Simulation summary

RPBE ΔSCF on r²SCAN+rVV10 geometries predicts that a Cl atom (in BCl2; bonded to B, and to W of the surface) of the adsorbed product of the step BCl3 → BCl2* + Cl* on clean W(110) (θ = 0.88 nm⁻²) (remark: its lab check passed, but had no case like this; the product may have lower forms) has a binding energy of the Cl 2p3/2 photoemission line (zero at the Fermi level, calibrated using one measured line) of 199.24 eV.
HSE06 ΔSCF on r²SCAN+rVV10 geometries gives a Cl atom (bonded to Si; accepting an H bond from O) of intact adsorbed SiMeCl3 on HfO2(-111) (monoclinic, hydroxylated, 2.3 terminal OH nm⁻² + 2.3 bridging OH nm⁻²) (θ = 0.76 nm⁻²) (remark: its lab check passed, but had no case like this; at best metastable, as a reacted form is lower) an E_B(Cl 2p3/2) (adsorbate-free surface E_vac = 0, calibrated to one experimental line) of 204.05 eV.